{"compound": "CaAgSi₂", "space_group": "Cmcm, no. 63", "method": "r2SCAN", "imaginary part of the dielectric constant due to interband transitions at 3 eV": 13, "imaginary part of the dielectric constant due to interband transitions at 5 eV": 7.7}
{"compound": "Ca2Ni3PtAs4", "space_group": "P-4m2", "method": "r2SCAN", "imaginary part of the dielectric constant due to interband transitions at 0.5 eV": 55, "imaginary part of the dielectric constant due to interband transitions at 0.75 eV": 57, "imaginary part of the dielectric constant due to interband transitions at 1 eV": 32, "imaginary part of the dielectric constant due to interband transitions at 1.25 eV": 31, "imaginary part of the dielectric constant due to interband transitions at 1.5 eV": 20, "imaginary part of the dielectric constant due to interband transitions at 2 eV": 10}
{"compound": "In₁₁Sn", "space_group": "P6/mmm, no. 191", "method": "r2SCAN", "imaginary part of the dielectric constant due to interband transitions at 3 eV": 3.7, "imaginary part of the dielectric constant due to interband transitions at 5 eV": 0.85}
{"compound": "Sr₅Ir₆O₁₈", "space_group": "Im3̄, no. 204", "method": "r2SCAN", "imaginary part of the dielectric constant due to interband transitions at 0.5 eV": 34, "imaginary part of the dielectric constant due to interband transitions at 0.75 eV": 14, "imaginary part of the dielectric constant due to interband transitions at 1 eV": 6.8, "imaginary part of the dielectric constant due to interband transitions at 1.25 eV": 3.7, "imaginary part of the dielectric constant due to interband transitions at 1.5 eV": 2.8, "imaginary part of the dielectric constant due to interband transitions at 2 eV": 0.82}
{"compound": "Hf₂Pd₃Cu₂", "space_group": "C2/m, no. 12", "method": "r2SCAN", "imaginary part of the dielectric constant due to interband transitions at 3 eV": 18, "imaginary part of the dielectric constant due to interband transitions at 5 eV": 12}
{"compound": "BaPt₂AlSn", "space_group": "P2₁/m, no. 11", "method": "r2SCAN", "imaginary part of the dielectric constant due to interband transitions at 3 eV": 8.5, "imaginary part of the dielectric constant due to interband transitions at 5 eV": 6.5}
{"compound": "Cu₂CoSe₄", "space_group": "C2/m, no. 12", "method": "r2SCAN", "imaginary part of the dielectric constant due to interband transitions at 3 eV": 7.3, "imaginary part of the dielectric constant due to interband transitions at 5 eV": 4.9}
{"compound": "DyCu₃Ga₂", "space_group": "P6/mmm, no. 191", "method": "r2SCAN", "imaginary part of the dielectric constant due to interband transitions at 3 eV": 12, "imaginary part of the dielectric constant due to interband transitions at 5 eV": 7.6}
{"compound": "Pt5Ge", "space_group": "C2/m", "method": "r2SCAN", "imaginary part of the dielectric constant due to interband transitions at 0.5 eV": 123, "imaginary part of the dielectric constant due to interband transitions at 0.75 eV": 73, "imaginary part of the dielectric constant due to interband transitions at 1 eV": 59, "imaginary part of the dielectric constant due to interband transitions at 1.25 eV": 51, "imaginary part of the dielectric constant due to interband transitions at 1.5 eV": 37, "imaginary part of the dielectric constant due to interband transitions at 2 eV": 25}
{"compound": "Pt₃Zn₇", "space_group": "C2/m, no. 12", "method": "r2SCAN", "imaginary part of the dielectric constant due to interband transitions at 0.5 eV": 101, "imaginary part of the dielectric constant due to interband transitions at 0.75 eV": 48, "imaginary part of the dielectric constant due to interband transitions at 1 eV": 27, "imaginary part of the dielectric constant due to interband transitions at 1.25 eV": 16, "imaginary part of the dielectric constant due to interband transitions at 1.5 eV": 13, "imaginary part of the dielectric constant due to interband transitions at 2 eV": 9.2}
{"compound": "Mg₅Au₄Ga", "space_group": "P4/mmm, no. 123", "method": "r2SCAN", "imaginary part of the dielectric constant due to interband transitions at 3 eV": 3.4, "imaginary part of the dielectric constant due to interband transitions at 5 eV": 2.6}
{"compound": "MgV2Ir3", "space_group": "P4/mmm", "method": "r2SCAN", "imaginary part of the dielectric constant due to interband transitions at 3 eV": 24, "imaginary part of the dielectric constant due to interband transitions at 5 eV": 10}
{"compound": "CaPt₆Al₁₂", "space_group": "R3̄m, no. 166", "method": "r2SCAN", "imaginary part of the dielectric constant due to interband transitions at 0.5 eV": 38, "imaginary part of the dielectric constant due to interband transitions at 0.75 eV": 22, "imaginary part of the dielectric constant due to interband transitions at 1 eV": 20, "imaginary part of the dielectric constant due to interband transitions at 1.25 eV": 25, "imaginary part of the dielectric constant due to interband transitions at 1.5 eV": 28, "imaginary part of the dielectric constant due to interband transitions at 2 eV": 27}
{"compound": "La2Ni3ZnSn4", "space_group": "P-4m2", "method": "r2SCAN", "imaginary part of the dielectric constant due to interband transitions at 3 eV": 12, "imaginary part of the dielectric constant due to interband transitions at 5 eV": 8.4}
{"compound": "MgZr2Al", "space_group": "P4/mmm", "method": "r2SCAN", "imaginary part of the dielectric constant due to interband transitions at 3 eV": 17, "imaginary part of the dielectric constant due to interband transitions at 5 eV": 6.6}
{"compound": "AgCuZnGeTe4", "space_group": "I-4", "method": "r2SCAN+rVV10", "imaginary part of the dielectric constant due to interband transitions at 0.5 eV": 5.0, "imaginary part of the dielectric constant due to interband transitions at 0.75 eV": 7.4, "imaginary part of the dielectric constant due to interband transitions at 1 eV": 8.9, "imaginary part of the dielectric constant due to interband transitions at 1.25 eV": 8.3, "imaginary part of the dielectric constant due to interband transitions at 1.5 eV": 6.0, "imaginary part of the dielectric constant due to interband transitions at 2 eV": 3.9}
{"compound": "SrAu₂ZnSi", "space_group": "I4̄m2, no. 119", "method": "r2SCAN", "imaginary part of the dielectric constant due to interband transitions at 0.5 eV": 16, "imaginary part of the dielectric constant due to interband transitions at 0.75 eV": 35, "imaginary part of the dielectric constant due to interband transitions at 1 eV": 28, "imaginary part of the dielectric constant due to interband transitions at 1.25 eV": 25, "imaginary part of the dielectric constant due to interband transitions at 1.5 eV": 27, "imaginary part of the dielectric constant due to interband transitions at 2 eV": 22}
{"compound": "SrAg5Ga7", "space_group": "Imm2", "method": "r2SCAN", "imaginary part of the dielectric constant due to interband transitions at 3 eV": 13, "imaginary part of the dielectric constant due to interband transitions at 5 eV": 3.8}
{"compound": "Y₂Pt₃Al", "space_group": "P6₃/mmc, no. 194", "method": "r2SCAN", "imaginary part of the dielectric constant due to interband transitions at 3 eV": 15, "imaginary part of the dielectric constant due to interband transitions at 5 eV": 7.3}
{"compound": "Li₂TiIr₂ZnGa₂", "space_group": "P4̄m2, no. 115", "method": "r2SCAN", "imaginary part of the dielectric constant due to interband transitions at 0.5 eV": 52, "imaginary part of the dielectric constant due to interband transitions at 0.75 eV": 31, "imaginary part of the dielectric constant due to interband transitions at 1 eV": 18, "imaginary part of the dielectric constant due to interband transitions at 1.25 eV": 14, "imaginary part of the dielectric constant due to interband transitions at 1.5 eV": 18, "imaginary part of the dielectric constant due to interband transitions at 2 eV": 17}
{"compound": "Y₈CoIr₂", "space_group": "C2/m, no. 12", "method": "r2SCAN", "imaginary part of the dielectric constant due to interband transitions at 0.5 eV": 65, "imaginary part of the dielectric constant due to interband transitions at 0.75 eV": 40, "imaginary part of the dielectric constant due to interband transitions at 1 eV": 29, "imaginary part of the dielectric constant due to interband transitions at 1.25 eV": 24, "imaginary part of the dielectric constant due to interband transitions at 1.5 eV": 22, "imaginary part of the dielectric constant due to interband transitions at 2 eV": 16}
{"compound": "La₂Cu₂AsO₂S", "space_group": "P4mm, no. 99", "method": "r2SCAN", "imaginary part of the dielectric constant due to interband transitions at 0.5 eV": 12, "imaginary part of the dielectric constant due to interband transitions at 0.75 eV": 6.8, "imaginary part of the dielectric constant due to interband transitions at 1 eV": 1.5, "imaginary part of the dielectric constant due to interband transitions at 1.25 eV": 0.95, "imaginary part of the dielectric constant due to interband transitions at 1.5 eV": 2.2, "imaginary part of the dielectric constant due to interband transitions at 2 eV": 0.83}
{"compound": "Mg6Ag5Sn", "space_group": "Immm", "method": "r2SCAN", "imaginary part of the dielectric constant due to interband transitions at 0.5 eV": 123, "imaginary part of the dielectric constant due to interband transitions at 0.75 eV": 60, "imaginary part of the dielectric constant due to interband transitions at 1 eV": 40, "imaginary part of the dielectric constant due to interband transitions at 1.25 eV": 39, "imaginary part of the dielectric constant due to interband transitions at 1.5 eV": 33, "imaginary part of the dielectric constant due to interband transitions at 2 eV": 21}
{"compound": "Ce₂NiO₂Se₂", "space_group": "P4̄m2, no. 115", "method": "r2SCAN", "imaginary part of the dielectric constant due to interband transitions at 3 eV": 2.6, "imaginary part of the dielectric constant due to interband transitions at 5 eV": 5.7}
{"compound": "Sr3IrGa", "space_group": "Pmmn", "method": "r2SCAN", "imaginary part of the dielectric constant due to interband transitions at 0.5 eV": 41, "imaginary part of the dielectric constant due to interband transitions at 0.75 eV": 24, "imaginary part of the dielectric constant due to interband transitions at 1 eV": 23, "imaginary part of the dielectric constant due to interband transitions at 1.25 eV": 19, "imaginary part of the dielectric constant due to interband transitions at 1.5 eV": 15, "imaginary part of the dielectric constant due to interband transitions at 2 eV": 8.5}
{"compound": "Ca₂Pd₃P₃", "space_group": "Immm, no. 71", "method": "r2SCAN", "imaginary part of the dielectric constant due to interband transitions at 3 eV": 8.6, "imaginary part of the dielectric constant due to interband transitions at 5 eV": 6.3}
{"compound": "Pd₆Zn₅Si", "space_group": "Immm, no. 71", "method": "r2SCAN", "imaginary part of the dielectric constant due to interband transitions at 3 eV": 8.4, "imaginary part of the dielectric constant due to interband transitions at 5 eV": 7.0}
{"compound": "Ca₂Rh₃GaGe₄", "space_group": "P4̄m2, no. 115", "method": "r2SCAN", "imaginary part of the dielectric constant due to interband transitions at 3 eV": 8.0, "imaginary part of the dielectric constant due to interband transitions at 5 eV": 7.1}
{"compound": "Sr₄NiSb₃O₁₂", "space_group": "Im3̄m, no. 229", "method": "r2SCAN+U", "imaginary part of the dielectric constant due to interband transitions at 0.5 eV": 1.1, "imaginary part of the dielectric constant due to interband transitions at 0.75 eV": 0.75, "imaginary part of the dielectric constant due to interband transitions at 1 eV": 0.38, "imaginary part of the dielectric constant due to interband transitions at 1.25 eV": 0.31, "imaginary part of the dielectric constant due to interband transitions at 1.5 eV": 0.86, "imaginary part of the dielectric constant due to interband transitions at 2 eV": 1.3}
{"compound": "Ti4W2C3P3", "space_group": "C2/c", "method": "r2SCAN", "imaginary part of the dielectric constant due to interband transitions at 3 eV": 15, "imaginary part of the dielectric constant due to interband transitions at 5 eV": 11}
{"compound": "LaAg2In2", "space_group": "I4/mmm", "method": "r2SCAN", "imaginary part of the dielectric constant due to interband transitions at 0.5 eV": 35, "imaginary part of the dielectric constant due to interband transitions at 0.75 eV": 37, "imaginary part of the dielectric constant due to interband transitions at 1 eV": 33, "imaginary part of the dielectric constant due to interband transitions at 1.25 eV": 15, "imaginary part of the dielectric constant due to interband transitions at 1.5 eV": 19, "imaginary part of the dielectric constant due to interband transitions at 2 eV": 11}
{"compound": "Sc₂MoRu₃", "space_group": "Cmmm, no. 65", "method": "r2SCAN", "imaginary part of the dielectric constant due to interband transitions at 0.5 eV": 38, "imaginary part of the dielectric constant due to interband transitions at 0.75 eV": 35, "imaginary part of the dielectric constant due to interband transitions at 1 eV": 33, "imaginary part of the dielectric constant due to interband transitions at 1.25 eV": 29, "imaginary part of the dielectric constant due to interband transitions at 1.5 eV": 34, "imaginary part of the dielectric constant due to interband transitions at 2 eV": 36}